Within r2SCAN, hexagonal calcium hydroxide chloride (Ca(OH)Cl) (P6_3mc) is found to have a shear modulus of 22.0 GPa, a Young's modulus of 56.9 GPa, a Poisson ratio of 0.29, a density of 2.42 g/cm³, a hydrostatic bulk modulus of 44.6 GPa and a universal anisotropy index of 0.19. Ca2Sc2Sb2O (I4/mmm) was studied in r2SCAN, where its shear modulus equals 36.9 GPa, its Young's modulus equals 93.6 GPa, its Poisson ratio equals 0.27, its density equals 4.48 g/cm³, its hydrostatic bulk modulus equals 66.0 GPa and its universal anisotropy index equals 0.12. Within r2SCAN, EuNi2Si2 (I4/mmm) is found to have a shear modulus of 64.1 GPa, a Young's modulus of 162 GPa, a Poisson ratio of 0.26, a density of 6.95 g/cm³, a hydrostatic bulk modulus of 113 GPa and a universal anisotropy index of 0.33. cubic Cr5AlS8 (F-43m) was studied in r2SCAN, where its shear modulus equals 42.1 GPa, its Young's modulus equals 110 GPa, its Poisson ratio equals 0.31, its density equals 3.55 g/cm³, its hydrostatic bulk modulus equals 95.3 GPa and its universal anisotropy index equals 0.12. Within r2SCAN, rhombohedral Zn2PdSr (R3m) is found to have a shear modulus of 20.9 GPa, a Young's modulus of 55.7 GPa, a Poisson ratio of 0.33, a density of 5.98 g/cm³, a hydrostatic bulk modulus of 52.1 GPa and a universal anisotropy index of 1.5. orthorhombic vanadium(IV) oxybromide (VOBr2) (Immm) was studied in r²SCAN+U+rVV10, where its shear modulus equals 31.7 GPa, its Young's modulus equals 77.3 GPa, its Poisson ratio equals 0.22, its density equals 4.51 g/cm³, its hydrostatic bulk modulus equals 27.2 GPa and its universal anisotropy index equals 7.7. tetragonal Ir2RhTa (P4/mmm) was studied in r2SCAN, where its shear modulus equals 207 GPa, its Young's modulus equals 513 GPa, its Poisson ratio equals 0.24, its density equals 18.9 g/cm³, its hydrostatic bulk modulus equals 330 GPa and its universal anisotropy index equals 0.28. Within r²SCAN+U, rhombohedral RhFeF6 (R-3) is found to have a shear modulus of 37.5 GPa, a Young's modulus of 87.3 GPa, a Poisson ratio of 0.16, a density of 4.68 g/cm³, a hydrostatic bulk modulus of 39.2 GPa and a universal anisotropy index of 3.3.